Computed values

Within RPBE, the (101) surface of Ir2Cu [I4/mcm] (8.8 Å film) is found to have a work function of 4.9 eV. CdSiNSb [P3m1] was studied in SevenNet-0 (machine-learned potential), where its shear modulus (Hill average) equals 11.63 GPa, its Young's modulus (Hill average) equals 32.68 GPa, its elastic constant C11 equals 74.45 GPa, its elastic constant C12 equals 43.37 GPa, its elastic constant C13 equals 42.58 GPa and its elastic constant C33 equals 118.4 GPa.